Computed values

BiAsO3 in P21/c, No. 14, Ge-for-As substitution by derived from HSE06, and from the study of a defect (r2SCAN+rVV10, against HSE06's band edges, with one trapped carrier's self-interaction removed) -> distance of the dopant's acceptor level from the nearer band edge 1.29 eV
ScRhO3 in Ibca, Mg on Sc's site by derived from HSE06, and from the study of a defect (r2SCAN, against HSE06's band edges, with one trapped carrier's self-interaction removed) -> distance of the dopant's acceptor level from the nearer band edge 0.44 eV
CdAsSe2Br in C2/m, No. 12, Ge-for-As substitution by derived from HSE06, and from the study of a defect (r2SCAN+rVV10, against HSE06's band edges) -> distance of the dopant's acceptor level from the nearer band edge 0.40 eV
RbSr2Y2Ge2O8(AsO4) in I41/acd, Ga on Ge's site by derived from HSE06, and from the study of a defect (r2SCAN, against HSE06's band edges, with one trapped carrier's self-interaction removed) -> distance of the dopant's acceptor level from the nearer band edge 1.84 eV